According to PBEsol, zinc at the gold position ($\mathrm{Zn_{Au}}$) (site 1 of 3) in La$_{2}$Au$_{4}$Al$_{3}$Si (P$\bar{4}$m2) (sublattice concentration 1/16) has a density of states within about 0.4 eV of the Fermi energy of 0.484 states/eV per atom.
At the PBEsol level, Ta$_{4}$Pt$_{4}$SiGe$_{3}$ (Cm) shows a volume of 15.7 Å³ per atom.
According to MS2, InGa$_{2}$Al$_{2}$P$_{3}$Sb$_{2}$ (C2) (remark: doubtful: it includes the strain energy of another functional's geometry) has an excess enthalpy over a mechanical mixture of Imm2 In$_{3}$Al$_{2}$P$_{3}$Sb$_{2}$ and Imm2 Ga$_{3}$Al$_{2}$P$_{3}$Sb$_{2}$ of 3.184 meV atom⁻¹.
At the MS-B86bl level, the LuCo$_{2}$Ge$_{2}$ (100) surface (I4/mmm) (7.7 Å slab) shows a density of states within about 0.2 eV of the Fermi energy of 0.735 states/eV per atom.
According to SCAN0, In$_{5}$Ga$_{2}$AsSb$_{6}$ (Cm) has a calculated largest eigenvalue gap in the neighborhood of the Fermi level of 0.307 eV and a calculated energy gap between occupied and unoccupied states of 0.307 eV.
According to r²SCAN, In$_{3}$BiS$_{2}$SeTe$_{3}$ (Imm2) has a mean Bi–neighbor distance (6 nearest neighbors) of 2.990 angstrom.
At the PET-MAD-S 1.6 (machine-learned potential) level, Cs$_{3}$K$_{3}$H$_{4}$F$_{2}$ (C2) (remark: doubtful: the cell and its end members may not have kept one structure) shows an excess enthalpy over a mechanical mixture of Immm K$_{3}$H$_{2}$F and Immm Cs$_{3}$H$_{2}$F of 22.51 meV atom⁻¹.
According to r²SCAN+D3(BJ), a neutral vacancy on the tellurium sublattice ($\mathrm{V_{Te}}$) in TeSe$_{2}$ (C2) (Te-rich limit, 24-atom supercell) has a formation energy of 1.46 eV.